Formula, Case, Theory, Remark, "Closest C···Al contact, C of the molecule to Al of the surface [Å]", Height of the precursor Ga atom above the topmost heavy atom of the undisturbed layer [Å], q_Bader of the adsorbed molecule [e]
a-Al2O3 (7.2 OH/nm²), "trimethylgallium adsorbed on a full inhibitor layer of aniline (bound by aniline + OH* → C6H6N* + H2O; 4.5 per nm²), less one molecule per cell,, simulation cell cross-section 1.11 nm²", r²SCAN+rVV10, one patch of a glass that a learned potential made; the slab has a lower form, 2.94, -0.5, -0.04